Crystal & Symmetry & Functional & Interband imaginary permittivity ε″ at 0.5 eV & Interband imaginary permittivity ε″ at 0.75 eV & Interband imaginary permittivity ε″ at 1 eV & Interband imaginary permittivity ε″ at 1.25 eV & Interband imaginary permittivity ε″ at 1.5 eV & Interband imaginary permittivity ε″ at 2 eV \\
\hline
tetragonal Fe$_2$NbAl intermetallic & P4/mmm & DFT-r2SCAN & 48 & 49 & 35 & 28 & 32 & 27 \\
Sb2AsP & Pm & r2SCAN+rVV10 & 56 & 50 & 47 & 48 & 46 & 35 \\